DFT results

1. non-crystalline SiO2 with 4.1 surface OH groups per square nanometer, bis(1-dimethylamino-2-propoxo)nickel adsorbed, simulation cell cross-section 1.45 nm²: r²SCAN+rVV10 (remark: one patch of a glass that a learned potential made; the slab has a lower form) dipole moment change per cell upon adsorption (positive end outward = positive) 1.05 e Å, zero-point energy (ZPE) contribution to the adsorption energy 0.01 eV, harmonic ΔS of adsorption at 250 °C and 1 bar -213 J/(mol K)
2. rutile SnO2(110), hydroxylated (terminal OH: 4.7 nm⁻², bridging OH: 4.7 nm⁻²), reaction O-H* + Ru(EtCp)2 → O-Ru(EtCp)* + EtCpH (Ru(EtCp)2 = bis(ethylcyclopentadienyl)ruthenium), at a gas pressure of 10 Pa, in a 1.29 nm² simulation cell: transition-state theory on optB88-vdW//r²SCAN+rVV10 (remark: r2SCAN+rVV10 missed its lab check on sticking probabilities; sensitive to the slab's thickness) log10 of the reaction probability at 250 °C -11.7
3. clean Cu(111) surface, reaction RuO4 → RuO4* (between the inhibitors) at a full inhibitor layer of butyltrihydroxysilane (bound by Si(nBu)(OH)3 → SiC4H11O3* + ½ H2; 5.4 per nm²), less one molecule per cell,, simulation cell cross-section 1.48 nm²: rev-vdW-DF2//r²SCAN+rVV10 (remark: not checked against measurements; the inhibitors move aside, over an unknown barrier; the reference layer relaxed to a lower form; the top may be a constrained point on the way into the layer) TS energy relative to separated reactants 0.10 eV, ETS − EIS, with the adsorbed state as initial state (IS) 0.79 eV
4. clean C54-TiSi2(001), reaction C6H6N* + H2O → aniline + OH* at a full inhibitor layer of aniline (bound by aniline → C6H6N* + H*; 4.5 per nm²), at a gas pressure of 10 Pa, in a 1.57 nm² simulation cell: transition-state theory on optB88-vdW//r²SCAN+rVV10 (remark: r2SCAN+rVV10 missed its lab check on layers' densities and losses; a higher saddle may lie on the way; a lower path may exist; the saddle may be that of another motion; the slab has a lower form) Arrhenius activation energy Ea with the adsorbed state as initial state, T = 250 °C 0.86 eV, lg(k/s⁻¹) for the reaction starting from the adsorbed state, 250 °C 4.3, log10 of the back-reaction rate constant in s⁻¹ at 250 °C 5.8, log10 of the reaction probability at 250 °C -8.1
5. clean TiN(100), inhibitor layer of 1-hexene (bound by BuCHCH2 → C6H11* + ½ H2), simulation cell cross-section 1.78 nm²: optB88-vdW//r²SCAN+rVV10 (remark: r2SCAN+rVV10 missed its lab check on layers' densities and losses; this layer may not form) reaction energy per newly adsorbed molecule as the surface density rises from 0 to 0.6 molecules/nm² -0.66 eV
6. amorphous HfO2 with no terminating surface groups, reaction Ru(tmm)(CO)3 → Ru(tmm)(CO)2* + CO (Ru(tmm)(CO)3 = tricarbonyl(trimethylenemethane)ruthenium) at a full inhibitor layer of (dimethylamino)trimethylsilane (bound by SiMe3(NMe2) → SiC3H9* + C2H6N*; 0.8 per nm²), at a gas pressure of 10 Pa, in a 1.19 nm² simulation cell: transition-state theory on r²SCAN+rVV10 (remark: not checked against measurements; one patch of a glass that a learned potential made; with estimated vibrations) Arrhenius activation energy Ea with the adsorbed state as initial state, T = 250 °C 1.68 eV, log10 of the first-order pre-exponential factor for reaction of the adsorbed species in s⁻¹ at 250 °C 13.1, lg(k/s⁻¹) for the reaction starting from the adsorbed state, 250 °C -3.1, log10 of the back-reaction rate constant in s⁻¹ at 250 °C 7.7, Arrhenius activation energy for product desorption into the gas phase at 250 °C 0.23 eV, log10(A_des / s⁻¹) for the gaseous product at 250 °C 15.0
7. clean Ru(0001) surface, reaction Ru(EtCp)2 → C14H17Ru* + H* (by C-H scission; Ru(EtCp)2 = bis(ethylcyclopentadienyl)ruthenium) at a full inhibitor layer of 1-octanethiol (bound by OctSH → C8H17S* + ½ H2; 5.7 per nm²), simulation cell cross-section 1.57 nm²: r²SCAN+rVV10 (remark: not checked against measurements; from a constrained structure, not a true saddle; the inhibitors move aside, over an unknown barrier) TS energy relative to separated reactants 8.13 eV, ETS − EIS, with the adsorbed state as initial state (IS) 8.58 eV, shift of the transition-state energy by the inhibitor, inhibited less uninhibited surface, each at its best site 10.42 eV
8. bare Ta(110), reaction HfCl4 → HfCl3* + Cl* at a full inhibitor layer of aniline (bound by aniline → C6H6N* + ½ H2; 2.4 per nm²), 1.23 nm² cell, gas at 10 Pa: transition-state theory on r²SCAN+rVV10 (remark: not checked against measurements; an unconfirmed saddle; with estimated vibrations) Arrhenius activation energy Ea with the adsorbed state as initial state, T = 250 °C 0.67 eV, log10 of the first-order pre-exponential factor for reaction of the adsorbed species in s⁻¹ at 250 °C 13.1, lg(k/s⁻¹) for the reaction starting from the adsorbed state, 250 °C 6.7, log10 of the back-reaction rate constant in s⁻¹ at 250 °C 6.4, log10(forward TOF / s⁻¹) at 250 °C, without the back reaction 1.9
9. clean W(110) surface, H2O adsorbed on a full inhibitor layer of butyltrihydroxysilane (bound by Si(nBu)(OH)3 → SiC4H11O3* + ½ H2; 5.4 per nm²), at a gas pressure of 10 Pa, in a 1.48 nm² simulation cell: transition-state theory on r²SCAN+rVV10 (remark: this method missed its lab check on layers' densities and losses; includes a rearrangement of the surface) log10 of the equilibrium fractional coverage by the intact molecule at 250 °C, ignoring reactions -7.4
10. β-Si3N4(0001) with 6.0 × 10¹⁴ cm⁻² OH and 6.0 × 10¹⁴ cm⁻² NH, reaction N-H* + Ru(C6H6)(chd) → N-Ru(chd)(C6H6·H)* (Ru(C6H6)(chd) = (benzene)(1,3-cyclohexadiene)ruthenium), simulation cell cross-section 1.50 nm²: optB88-vdW//r²SCAN+rVV10 (remark: not checked against measurements; other bonds change too; the path runs on past a lower product; the slab has a lower form) final-state energy with products adsorbed, relative to reactants at infinite separation 2.09 eV
11. Si0.5Ge0.5(100):OH,H with OH on Si and H on Ge in each dimer, alternating sides along the row, reaction O-H* + Hf(NMe2)4 → O-Hf(NMe2)3* + HNMe2 (Hf(NMe2)4 = tetrakis(dimethylamido)hafnium), at a gas pressure of 10 Pa, in a 1.22 nm² simulation cell: transition-state theory on r²SCAN+rVV10 (remark: not checked against measurements; an upper limit; one random arrangement of the alloy) Arrhenius activation energy for product desorption into the gas phase at 250 °C 0.71 eV, log10(A_des / s⁻¹) for the gaseous product at 250 °C 18.7, base-10 logarithm of the product desorption rate constant in s⁻¹ at 250 °C 11.9
12. clean NiAl(110), reaction MoOCl4 → MoCl4* + O*, at a gas pressure of 10 Pa, in a 0.92 nm² simulation cell: transition-state theory on rev-vdW-DF2//r²SCAN+rVV10 (remark: this method missed its lab check on sticking probabilities; a higher saddle may lie on the way) Arrhenius activation energy Ea with the adsorbed state as initial state, T = 250 °C 0.48 eV, lg(k/s⁻¹) for the reaction starting from the adsorbed state, 250 °C 7.9, log10 of the back-reaction rate constant in s⁻¹ at 250 °C 7.0, log10(forward TOF / s⁻¹) at 250 °C, without the back reaction 4.2
13. amorphous Al2O3 with 7.2 OH per nm², reaction O-H* + MoO2Cl2 → O-MoO2Cl* + HCl at a full inhibitor layer of pinacolborane (bound by HBpin + H* → BC6H12O2* + H2; 2.7 per nm²), 1.11 nm² cell, gas at 10 Pa: transition-state theory on rev-vdW-DF2//r²SCAN+rVV10 (remark: not checked against measurements; from a constrained structure, not a true saddle; one patch of a glass that a learned potential made; the slab has a lower form; with estimated vibrations) log10(net TOF / s⁻¹) at 250 °C, without competing reactions -7.1, log10(net TOF / s⁻¹) at 400 °C, without competing reactions -5.8, log10(net TOF / s⁻¹) at 550 °C, without competing reactions -4.9
14. (110)-oriented Mo with a (2×1) superstructure of O in threefold hollows (one O per two surface Mo atoms), reaction HfCl4 → HfCl3* + Cl* at a full inhibitor layer of (dimethylamino)trimethylsilane (bound by SiMe3(NMe2) → SiC3H9* + C2H6N*; 1.1 per nm²), less one molecule per cell,, simulation cell cross-section 1.82 nm²: rev-vdW-DF2//r²SCAN+rVV10 (remark: not checked against measurements; from a constrained structure, not a true saddle) TS energy relative to separated reactants -2.36 eV
15. H-terminated 4H-SiC(0001) (one H per surface Si atom), tetrakis(tert-butoxo)hafnium adsorbed, simulation cell cross-section 1.56 nm²: optB88-vdW//r²SCAN+rVV10 (remark: not checked against measurements; on the hexagonally stacked one of this polytype's two terraces) molecular adsorption energy (negative if bound) -0.97 eV
16. amorphous Si2N2O with 1.7 NH2, 3.4 OH and 3.4 NH per nm², reaction O-H* + Ru(PhEt)(Et-chd) → O-Ru(PhEt)(Et-chd·H)* (Ru(PhEt)(Et-chd) = (1-ethyl-1,4-cyclohexadiene)(ethylbenzene)ruthenium), 1.18 nm² cell, gas at 10 Pa: transition-state theory on optB88-vdW//r²SCAN+rVV10 (remark: r2SCAN+rVV10 missed its lab check on sticking probabilities; a lower path may exist; its edge-sharing tetrahedra may be unusually reactive; one patch of a glass that a learned potential made; the product can fall back, so it assumes a further step that takes 1 s; the slab has a lower form) log10(net TOF / s⁻¹) at 150 °C, without competing reactions -9.8, log10(net TOF / s⁻¹) at 250 °C, without competing reactions -11.0, log10(net TOF / s⁻¹) at 350 °C, without competing reactions -11.9, log10(net TOF / s⁻¹) at 450 °C, without competing reactions -12.4
17. wurtzite CoO(0001) with 5.7 bridging OH per nm² (a model of cobalt's native oxide), carrying the product of MoOF4 → MoOF3* + F*, reaction MoOF3* + H2 → MoHOF2* + HF, at a gas pressure of 10 Pa, in a 1.40 nm² simulation cell: transition-state theory on r²SCAN+rVV10 (remark: not checked against measurements; a lower path may exist; a spin crossing wasn't calculated; the precursor's own reaction is doubtful; the products lie above the transition state; the saddle covers only part of the step) log10(net TOF / s⁻¹) at 150 °C, without competing reactions -13.8, log10(net TOF / s⁻¹) at 250 °C, without competing reactions -10.1, log10(net TOF / s⁻¹) at 350 °C, without competing reactions -7.6, log10(net TOF / s⁻¹) at 450 °C, without competing reactions -5.8
18. H-passivated Si(100)-2×1 with each dimer atom bonded to one H, reaction SnCl4 → SnCl3* + Cl*, at a gas pressure of 10 Pa, in a 1.18 nm² simulation cell: transition-state theory on rev-vdW-DF2//r²SCAN+rVV10 (remark: this method missed its lab check on sticking probabilities; an approximate top, which may be no true saddle; the product can fall back, so it assumes a further step that takes 1 s; with estimated vibrations) log10(net TOF / s⁻¹) at 150 °C, without competing reactions -9.2, log10(net TOF / s⁻¹) at 250 °C, without competing reactions -7.3, log10(net TOF / s⁻¹) at 350 °C, without competing reactions -6.3, log10(net TOF / s⁻¹) at 450 °C, without competing reactions -6.9
19. amorphous Ta2O5 with 4.7 OH per nm², carrying the product of O-H* + MoO2Br2 → O-MoO2Br* + HBr, reaction MoO2Br* + H2 → MoHOBr(OH)*, 1.27 nm² cell, gas at 10 Pa: transition-state theory on ωB97M-V//r²SCAN+rVV10 (remark: not checked against measurements; one patch of a glass that a learned potential made; the precursor's own reaction is doubtful; the product can fall back, so it assumes a further step that takes 1 s; the reference surface relaxed to a lower form; the slab has a lower form; with estimated vibrations) log10(net TOF / s⁻¹) at 150 °C, without competing reactions -17.2, log10(net TOF / s⁻¹) at 250 °C, without competing reactions -15.9, log10(net TOF / s⁻¹) at 350 °C, without competing reactions -15.2, log10(net TOF / s⁻¹) at 450 °C, without competing reactions -14.8
20. amorphous MoO3 with 4.1 OH/nm² (model of the native oxide on Mo), reaction O-H* + Ru(EtCp)(dmpd) → O-Ru(EtCp)* + Hdmpd (Ru(EtCp)(dmpd) = (2,4-dimethylpentadienyl)(ethylcyclopentadienyl)ruthenium), at a gas pressure of 10 Pa, in a 1.46 nm² simulation cell: transition-state theory on r²SCAN+rVV10 (remark: this method missed its lab check on sticking probabilities; an upper limit; from a constrained structure, not a true saddle; one patch of a glass that a learned potential made; with estimated vibrations) log10 of the reaction probability at 250 °C -1.4
21. clean CoSi2(111) terminated by a Si-Co-Si trilayer, reaction Ru(tmm)(CO)3 → Ru(tmm)(CO)2* + CO* (with further changes of bonds; Ru(tmm)(CO)3 = tricarbonyl(trimethylenemethane)ruthenium), simulation cell cross-section 1.10 nm²: RPBE//r²SCAN+rVV10 (remark: not checked against measurements; other bonds change too) final-state energy with products adsorbed, relative to reactants at infinite separation -0.59 eV